Formula, Symmetry, Case, Functional, Remark, Result, experimental value
tin ditelluride, -, two-dimensional structure, LDA, -, work function 5.19 eV, -
CaGa2Si2O8, P-3c1, -, MACE-MPA-0 (machine-learned potential), -, C44 32.64 GPa, -
Pb2CuTeO6, I4/m, -1% biaxial strain parallel to (001), r2SCAN+rVV10, -, atomic volume 12.7 Å³/atom, -
lead selenide, Fm-3m, at 4 GPa, PBEsol, -, incompressibility 71 GPa, "PbSe (cubic, Fm-3m) at ambient pressure: bulk modulus 54 GPa (from elastic constants)"
Mn2FeSi, Fm-3m, -, SevenNet-l3i5 (machine-learned potential), not the ground state, lowest ω_opt(Γ) (< 0 if imaginary) 176.8 cm^-1, -
Hg5S3Se2, Cm, -, Stillinger-Weber (force field), -, lowest ω_opt(Γ) (< 0 if imaginary) 50.82 cm^-1, -
Ti6BSi2, P-62m, -, PW91, -, electronic density of states near the Fermi level (within about 0.2 eV) 0.672 states/eV per atom, -
LaYSc2O6, Cm, +2% biaxial strain parallel to (001), LDA, -, elastic strain energy 3.019 meV atom⁻¹; half-trace of the in-plane stress tensor (compression negative) 1.990 GPa, -
Pt2Pd2GeSi3, Pm, "under biaxial strain of -2.4% in the (001) plane, other dimensions fixed", PBEsol, -, electronic density of states near the Fermi level (within about 0.2 eV) 0.269 states/eV per atom; elastic strain energy 22.24 meV atom⁻¹; half-trace of the in-plane stress tensor (compression negative) -10.44 GPa, -
InSc3AlN5, Cm, -, vdW-DF, -, effective mass of electrons 0.53 mₑ, -
Ti2TaNbN4, P2/m, -, PET-MAD-S 1.6 (machine-learned potential), -, atomic volume 10.1 Å³/atom, -
Al5PAs2Sb2, Cm, -1.2% uniaxial strain along [001], PBE, -, computed minimum direct energy gap 1.186 eV, -
Pb3S2Se, I4/mmm, +1.6% biaxial strain parallel to (001), PBEsol, -, effective mass of electrons 0.15 mₑ, -
Ga4As3Bi, Pmm2, -, PBE+D3(BJ), -, electronic density of states near the Fermi level (within about 0.2 eV) 0.015 states/eV per atom, -
GdNi5, P6/mmm, -3% uniaxial strain along [11-20], LDA+U, -, net magnetic moment μ 1.00 μB/atom, "unstrained GdNi5 (CaCu5 type, P6/mmm): saturation moment per atom 1.02 μB (1.4 K)"
Ge2Si5C5, Cm, -, r2SCAN+D3(BJ), -, "cell parameter a 14.96 Å; b 2.967 Å; c 9.974 Å; ρ 3.151 g cm⁻³; average nearest-neighbor distance 1.829 Å; ∠(a, c) of the conventional cell 124.6 degrees", -
BST50, Fm-3m, -0.75% biaxial strain parallel to (001), MACE-MPA-0 (machine-learned potential), -, elastic strain energy 1.499 meV atom⁻¹; half-trace of the in-plane stress tensor (compression negative) -2.560 GPa, -
CdI2-type iron(II) bromide, P-3m1, -1% uniaxial deformation along [11-20], rev-vdW-DF2, -, mean strain normal to the load axis 0.252 %, -
PrFe4Co3O12, Im-3, -, PBE+U, -, atomic volume 10.5 Å³/atom, -
MgSe2, I4/mmm, -, PBE+D3(BJ), -, atomic volume 20.9 Å³/atom, -
MgSn3O4, P4mm, -, LDA, doubtful: it includes the strain energy of another functional's geometry, E_f -1.78 eV per atom, -
Ti2N2O, Cmc21, "under biaxial strain of -3% in the (100) plane, other dimensions fixed", rSCAN, -, computed minimum direct energy gap 2.582 eV, -
InGa4As2Sb3, I-4m2, +2.4% biaxial strain parallel to (001), PBEsol, doubtful, elastic strain energy 7.395 meV atom⁻¹, -
Ge3Si3N8, Pm, -, PET-MAD-S 1.6 (machine-learned potential), -, E_f -0.74 eV per atom, -